Calculated properties

HSE06 hybrid DFT gives F on S's site next to interstitial H in 2H-MoS2 (P63/mmc) (2H polytype, at the measured lattice, charge 0, Cs symmetry) a bond length r(H–Mo) in the defect centre of 1.635 Å and a bond length r(F–H) in the defect centre of 1.740 Å.